SnPbK₂GeSe₄ (space group Cm) / DFT-PBEsol / strong-absorption edge at α = 10 × 10⁴ cm⁻¹ 1.458 eV / 589 nm reflectivity 38.49 % / optical constant n at 589 nm 3.795 / optical extinction coefficient at a wavelength of 589 nm 1.300 / optical constant n at 193 nm 1.179 / optical extinction coefficient at a wavelength of 193 nm 1.771
Ag₂Ti₃ (space group I4/mmm) / DFT-HSE06 / min. optical phonon freq. at Γ (imag. as negative) 117.9 1/cm
BeCdPb₂S₄ (space group P3m1), in the Pb₂CdBeSe₄ lattice / WC / calculated band gap 0.95 eV
NiScSb (space group F4̄3m), in the LuNiSb lattice / DFT-PBEsol / VRH shear modulus G 60.86 GPa / VRH Young's modulus 146.5 GPa / C11 165.7 GPa / C12 40.75 GPa / C44 59.80 GPa
Zr₆GeBi₂ (space group P6̄2c) / MACE-MPA-0 (machine-learned potential) / enthalpy of formation -0.38 eV/atom
CrPSiO (space group Pmc2₁), 90° spin-spiral state / DFT-PBEsol / net magnetic moment μ 0.00 μB/atom
barium hexafluoronickelate(IV) (space group R3̄m) / DFT-r2SCAN / calculated Eg^dir 2.054 eV
SnCdNa₂SSe₃ (space group Cm) / DFT-PBEsol / VRH shear modulus G 4.75 GPa / VRH Young's modulus 13.51 GPa / Voigt-Reuss-Hill Poisson ratio ν_VRH 0.423 / polycrystalline P-wave velocity 3.021 km s⁻¹ / transverse wave speed cT in a polycrystalline solid 1.106 km s⁻¹